Calculated properties

## KEu(NH2)3 [P2_1/c]
r2SCAN results
number of electrons in occupied 2p states per N atom: 4.3
occupied N 2p band centre relative to EF: -5.83 eV
number of electrons in occupied 1s states per H atom: 0.4
occupied H 1s band centre relative to EF: -8.69 eV

## CsK2In3Cl6 [C2/m]
r²SCAN+rVV10 results
number of electrons in occupied 5p states per Cs atom: 5.9
occupied Cs 5p band center relative to the valence band maximum: -7.83 eV
number of electrons in occupied 3p states per K atom: 6.0
occupied K 3p band center relative to the valence band maximum: -12.96 eV
number of electrons in occupied 5s states per In atom: 1.9
occupied In 5s band center relative to the valence band maximum: -2.44 eV

## GaSnO2 [R-3m]
r2SCAN results
number of electrons in occupied 5p states per Sn atom: 1.9
occupied Sn 5p band centre relative to EF: -4.73 eV
number of electrons in occupied 2p states per O atom: 4.9
occupied O 2p band centre relative to EF: -4.93 eV

## GdFe6Ga6 [Immm]
r2SCAN results
number of electrons in occupied 4s states per Ga atom: 1.2
occupied Ga 4s band centre relative to EF: -6.59 eV
number of electrons in occupied 4p states per Ga atom: 2.3
occupied Ga 4p band centre relative to EF: -3.49 eV

## KGaAl2Br8 [R-3]
r²SCAN+rVV10 results
number of electrons in occupied 3p states per K atom: 6.0
occupied K 3p band center relative to the valence band maximum: -12.90 eV
number of electrons in occupied 4s states per Ga atom: 2.0
occupied Ga 4s band center relative to the valence band maximum: -2.60 eV
number of electrons in occupied 4p states per Ga atom: 0.8
number of electrons in occupied 3p states per Al atom: 1.6

## BaSc2O4 [Pnma]
r2SCAN results
number of electrons in occupied 5p states per Ba atom: 5.9
occupied Ba 5p band center relative to the valence band maximum: -10.46 eV
number of electrons in occupied 3d states per Sc atom: 1.2
occupied Sc 3d band center relative to the valence band maximum: -2.12 eV
number of electrons in occupied 2p states per O atom: 5.1
occupied O 2p band center relative to the valence band maximum: -1.63 eV

## Mg2VSbO6 [R3]
r2SCAN results
number of electrons in occupied 3d states per V atom: 3.1
occupied V 3d band center relative to the valence band maximum: -2.29 eV
number of electrons in occupied 5s states per Sb atom: 0.7
occupied Sb 5s band center relative to the valence band maximum: -9.98 eV
number of electrons in occupied 5p states per Sb atom: 1.1
occupied Sb 5p band center relative to the valence band maximum: -6.79 eV

## Ni9Ga2Sb [P4/mmm]
r2SCAN results
number of electrons in occupied 3d states per Ni atom: 8.9
occupied Ni 3d band centre relative to EF: -1.98 eV
number of electrons in occupied 4s states per Ga atom: 1.3
occupied Ga 4s band centre relative to EF: -7.40 eV
number of electrons in occupied 4p states per Ga atom: 2.5
occupied Ga 4p band centre relative to EF: -4.34 eV

## Ti3TaTe8 [R-3m]
r²SCAN+rVV10 results
number of electrons in occupied 3d states per Ti atom: 2.8
occupied Ti 3d band centre relative to EF: -2.34 eV
number of electrons in occupied 5d states per Ta atom: 4.0
occupied Ta 5d band centre relative to EF: -2.93 eV
number of electrons in occupied 5s states per Te atom: 1.8
occupied Te 5s band centre relative to EF: -11.33 eV

## Fe2Pt [Immm]
r2SCAN results
number of electrons in occupied 3d states per Fe atom: 6.6
occupied Fe 3d band centre relative to EF: -3.14 eV
number of electrons in occupied 5d states per Pt atom: 9.0
occupied Pt 5d band centre relative to EF: -3.98 eV

## SrAgTeI [R-3m]
r²SCAN+rVV10 results
number of electrons in occupied 5p states per I atom: 5.7
occupied I 5p band center relative to the valence band maximum: -2.36 eV

## LaMg3In4 [P4/mmm]
r2SCAN results
number of electrons in occupied 5p states per In atom: 2.5
occupied In 5p band centre relative to EF: -2.59 eV

## BaNiAl4 [Pmma]
r2SCAN results
number of electrons in occupied 5p states per Ba atom: 5.9
occupied Ba 5p band centre relative to EF: -13.82 eV
number of electrons in occupied 3d states per Ni atom: 8.9
occupied Ni 3d band centre relative to EF: -2.69 eV
number of electrons in occupied 3p states per Al atom: 2.4
occupied Al 3p band centre relative to EF: -3.38 eV

## LaCo2Ru [R3m]
r2SCAN results
number of electrons in occupied 5d states per La atom: 2.1
occupied La 5d band centre relative to EF: -2.36 eV
number of electrons in occupied 4f states per La atom: 0.2
occupied La 4f band centre relative to EF: -1.73 eV
number of electrons in occupied 3d states per Co atom: 7.7
occupied Co 3d band centre relative to EF: -2.58 eV

## In2CrF6 [P-1]
r²SCAN+U results
number of electrons in occupied 2p states per F atom: 5.6
occupied F 2p band center relative to the valence band maximum: -5.79 eV

## KAu [Pm-3m]
r2SCAN results
number of electrons in occupied 3p states per K atom: 6.0
occupied K 3p band centre relative to EF: -14.70 eV
number of electrons in occupied 5d states per Au atom: 9.9
occupied Au 5d band centre relative to EF: -3.29 eV

## SrAg2MnV2O8 [C2/c]
r²SCAN+U results
number of electrons in occupied 2p states per O atom: 4.9
occupied O 2p band center relative to the valence band maximum: -3.76 eV

## K2Li14Zr3O14 [Immm]
r2SCAN results
number of electrons in occupied 3p states per K atom: 6.0
occupied K 3p band center relative to the valence band maximum: -12.82 eV
number of electrons in occupied 4d states per Zr atom: 1.9
occupied Zr 4d band center relative to the valence band maximum: -2.52 eV
number of electrons in occupied 2p states per O atom: 5.2
occupied O 2p band center relative to the valence band maximum: -1.43 eV

## RaCuFeCmO5 [P4mm]
r²SCAN+U results
Cm 5f orbital occupancy per atom: 7.1
centre of the filled Cm 5f band with respect to the valence band maximum: -1.33 eV
number of electrons in occupied 2p states per O atom: 5.1
occupied O 2p band center relative to the valence band maximum: -3.11 eV

## Y3ScAu2 [Pmc2_1]
r2SCAN results
number of electrons in occupied 4d states per Y atom: 2.2
occupied Y 4d band centre relative to EF: -1.73 eV
number of electrons in occupied 3d states per Sc atom: 1.7
occupied Sc 3d band centre relative to EF: -1.21 eV
number of electrons in occupied 5d states per Au atom: 9.5
occupied Au 5d band centre relative to EF: -5.12 eV

## Th3HgC [Pm-3m]
r2SCAN results
number of electrons in occupied 6d states per Th atom: 2.8
occupied Th 6d band centre relative to EF: -1.90 eV
number of electrons in occupied 5f states per Th atom: 0.5
occupied Th 5f band centre relative to EF: -1.58 eV
number of electrons in occupied 5d states per Hg atom: 9.8
occupied Hg 5d band centre relative to EF: -7.19 eV

## K6Pd3Br4Cl8 [Amm2]
r²SCAN+rVV10 results
number of electrons in occupied 3p states per K atom: 6.0
occupied K 3p band center relative to the valence band maximum: -12.30 eV
number of electrons in occupied 4d states per Pd atom: 8.8
occupied Pd 4d band center relative to the valence band maximum: -1.68 eV
number of electrons in occupied 4p states per Br atom: 5.5
occupied Br 4p band center relative to the valence band maximum: -1.90 eV

## La2YTe3 [Immm]
r²SCAN+rVV10 results
number of electrons in occupied 5p states per Te atom: 4.4
occupied Te 5p band centre relative to EF: -4.21 eV

## NH4Al(BH4)4 (ammonium aluminium borohydride) [Fddd]
r²SCAN+rVV10 results
number of electrons in occupied 2p states per N atom: 4.2
occupied N 2p band center relative to the valence band maximum: -6.58 eV
number of electrons in occupied 1s states per H atom: 0.9
occupied H 1s band center relative to the valence band maximum: -2.79 eV
number of electrons in occupied 3p states per Al atom: 1.3
occupied Al 3p band center relative to the valence band maximum: -4.78 eV

## KPbInCl4 [I4mm]
r²SCAN+rVV10 results
number of electrons in occupied 3p states per K atom: 6.0
occupied K 3p band center relative to the valence band maximum: -12.78 eV
number of electrons in occupied 6s states per Pb atom: 1.9
occupied Pb 6s band center relative to the valence band maximum: -6.30 eV
number of electrons in occupied 6p states per Pb atom: 1.3
number of electrons in occupied 5s states per In atom: 1.9

## Ca4Ag3Au2 [P-3m1]
r2SCAN results
number of electrons in occupied 4d states per Ag atom: 9.9
occupied Ag 4d band centre relative to EF: -4.92 eV
number of electrons in occupied 5d states per Au atom: 9.8
occupied Au 5d band centre relative to EF: -4.85 eV

## Na5AgO4 [C2/m]
r2SCAN results
number of electrons in occupied 4d states per Ag atom: 9.1
occupied Ag 4d band center relative to the valence band maximum: -4.02 eV
number of electrons in occupied 2p states per O atom: 5.2
occupied O 2p band center relative to the valence band maximum: -1.06 eV

## Co4NiGa5 [P4/mmm]
r2SCAN results
number of electrons in occupied 3d states per Co atom: 8.0
occupied Co 3d band centre relative to EF: -1.91 eV
number of electrons in occupied 3d states per Ni atom: 8.9
occupied Ni 3d band centre relative to EF: -2.33 eV
number of electrons in occupied 4s states per Ga atom: 1.0
occupied Ga 4s band centre relative to EF: -7.89 eV

## Ag14AuAs [Amm2]
r2SCAN results
number of electrons in occupied 4p states per As atom: 3.9
occupied As 4p band centre relative to EF: -3.61 eV

## HoCuSi [P6_3/mmc]
r2SCAN results
number of electrons in occupied 5d states per Ho atom: 2.2
occupied Ho 5d band centre relative to EF: -2.87 eV
number of electrons in occupied 3d states per Cu atom: 9.7
occupied Cu 3d band centre relative to EF: -3.68 eV
number of electrons in occupied 3p states per Si atom: 3.4
occupied Si 3p band centre relative to EF: -2.73 eV

## Ba5SrLa2Fe4O15 [Cc]
r²SCAN+U results
number of electrons in occupied 3d states per Fe atom: 5.8
occupied Fe 3d band center relative to the valence band maximum: -4.92 eV
number of electrons in occupied 2p states per O atom: 5.2
occupied O 2p band center relative to the valence band maximum: -1.94 eV

## LiCm(CN2)2 [P2_1/m]
r2SCAN results
number of electrons in occupied 2p states per N atom: 3.9
occupied N 2p band center relative to the valence band maximum: -3.33 eV